DFT results

With r2SCAN meta-GGA, we obtain for monoclinic Na₂Li₂ZrSe₄ (space group C2/m) an electron effective mass along the b axis of 0.25 m_e and an electron effective mass along c of 0.59 m_e.

Calculations on monoclinic CdInGaTe₂Se₂ (space group C2) with r²SCAN+rVV10 yield an electron effective mass in a direction tilted 18 degrees from the perpendicular to the ab plane of 0.14 m_e, a me* (18° from [100]) of 0.15 m_e and an electron effective mass along the b axis of 0.25 m_e.